We ran r2SCAN+rVV10 on ZnAl₂Te₃Se (space group P1) and found that its nearest neighbours (Al–Se) is 2.42 Å, its nearest neighbours (Zn–Se) is 2.49 Å and its nearest neighbours (Al–Te) is 2.62 Å.

When the zirconium manganese silicide Zr₂MnSi₂ (space group P4/mbm) is calculated with r2SCAN, the nearest neighbours (Si–Si) is 2.39 Å, the nearest neighbours (Mn–Si) is 2.60 Å and the nearest neighbours (Zr–Si) is 2.69 Å.